Computed values

- (001)-oriented ferroelectric PbZr0.5Ti0.5O3 film (P4mm) sandwiched between short-circuited rhodium-terminated RhAl(001) electrodes, 17 cation planes thick, ending in PbO, ordered alloy, CsCl-type RhAl strained to fit the film, abrupt single-domain model, planes counted from the interface that the polarization points away from: r2SCAN+rVV10 (remark: not checked against measurements; the electrode is strained by up to 5.2%) layer-resolved out-of-plane cation–anion polar shift (cation layer 13) 0.47 angstrom, layer-resolved out-of-plane cation–anion polar shift (cation layer 14) 0.35 angstrom, layer-resolved out-of-plane cation–anion polar shift (cation layer 15) 0.45 angstrom, layer-resolved out-of-plane cation–anion polar shift (cation layer 16) 0.37 angstrom, layer-resolved out-of-plane cation–anion polar shift (cation layer 17) 0.26 angstrom
- tetragonal P4mm KNbO3(001) ferroelectric capacitor with Rh(001) electrodes under short-circuit boundary conditions, 16 cation planes thick, ending in NbO2 below and KO above, fcc Rh strained to fit the film, abrupt single-domain model, polarized toward the top interface, planes counted from the interface that the polarization points away from: r2SCAN+rVV10 (remark: not checked against measurements) layer-resolved out-of-plane cation–anion polar shift (cation layer 13) 0.15 angstrom, layer-resolved out-of-plane cation–anion polar shift (cation layer 14) 0.08 angstrom, layer-resolved out-of-plane cation–anion polar shift (cation layer 15) 0.17 angstrom, layer-resolved out-of-plane cation–anion polar shift (cation layer 16) -0.20 angstrom
- a shorted capacitor of tetragonal (P4mm) KNbO3 (001) between Co-ended CoAl(001) electrodes, 16 cation planes thick, ending in NbO2 below and KO above, CsCl-type CoAl strained to fit the film, abrupt single-domain model, polarized toward the top interface, planes counted from the interface that the polarization points away from: r2SCAN+rVV10 (remark: not checked against measurements) layer-resolved out-of-plane cation–anion polar shift (cation layer 13) 0.13 angstrom, layer-resolved out-of-plane cation–anion polar shift (cation layer 14) 0.05 angstrom, layer-resolved out-of-plane cation–anion polar shift (cation layer 15) 0.14 angstrom, layer-resolved out-of-plane cation–anion polar shift (cation layer 16) -0.21 angstrom